Calculated properties

Q: What does r²SCAN give for the (P_In + O_P) complex in zinc blende indium monophosphide in F-43m (charge +3, atom: In with 3 P at 2.50 to 2.51 Å, 2.9 Å from the defect)?
A: The Bader charge of In (ground state) is 0.82 e and the change in the Bader charge of In (from the perfect crystal) is 0.00 e.